{"compound": "Tl3NbO4", "space_group": "Imm2, #44", "method": "HISS", "theoretical widest band gap in the vicinity of the Fermi level [eV]": 3.780, "theoretical energy gap between occupied and unoccupied states [eV]": 3.780}
{"compound": "FeGa4Al", "space_group": "I4/mcm, #140", "method": "PBEsol+DMFT", "maximum long-time d-shell magnetic moment in the paramagnetic phase [μ_B]": 0.491, "largest instantaneous d-electron local moment [μ_B]": 1.723}
{"compound": "Hf3Ta4C7", "space_group": "P-1, #2", "system": "Sc replacing Hf (site 2 of 2), on 1 of 6 sublattice sites", "method": "HSEsol", "DOS near E_F (about ±0.4 eV) [states/eV per atom]": 0.217}
{"compound": "CrSeBr (chromium selenide bromide)", "space_group": "P3m1, #156", "system": "two-dimensional structure, 1 monolayer", "method": "rVV10+SOC", "largest atomic spin magnetic moment [μ_B]": 3.015, "max. abs. orbital moment on a single atom [μ_B]": 0.003}
{"compound": "LaNi2Zn5", "space_group": "Immm", "system": "(010) surface, 7.2 Å film", "method": "BLYP", "WF [eV]": 2.78}
{"compound": "LiScIrSb", "space_group": "F-43m, #216", "method": "DFT-HSE06", "theoretical minimum direct band gap [eV]": 1.553, "harmonic mean of the directional hole effective masses [m_0]": 0.275}
{"compound": "Ti4PdS8", "space_group": "I-4m2, #119", "system": "(110) facet, film thickness 9.9 Å", "method": "r²SCAN+SOC", "remark": "doubtful: it includes the strain energy of another functional's geometry", "specific surface energy [J/m2]": 0.36}
{"compound": "YB6 (yttrium hexaboride)", "space_group": "Pm-3m, #221", "system": "Ir replacing Y, on 1 of 4 sublattice sites", "method": "optB88-vdW", "DOS near E_F (about ±0.4 eV) [states/eV per atom]": 0.141}
{"compound": "Hf3ZrN3", "space_group": "R3m", "system": "As substituting for N (site 3 of 3), 1 in 12", "method": "BEEF-vdW", "DOS near E_F (about ±0.4 eV) [states/eV per atom]": 0.438}
{"compound": "PdAg5Sn2", "space_group": "P3m1", "method": "DFT-HSE06", "remark": "doubtful: it includes the strain energy of another functional's geometry", "heat of formation [eV per atom]": 0.00}
{"compound": "Mn3Sn2", "space_group": "R-3m, #166", "system": "(10-11) facet, film thickness 17.8 Å", "method": "DFT-PBEsol", "remark": "not the ground state; doubtful: the cells may be in different spin or electronic states, so their differences needn't come from the stated change", "specific surface energy [J/m2]": 1.26}
{"compound": "Ti2Pt3Zn2", "space_group": "R-3m, #166", "system": "(0001) facet, film thickness 13.2 Å", "method": "OFR2", "WF [eV]": 4.43}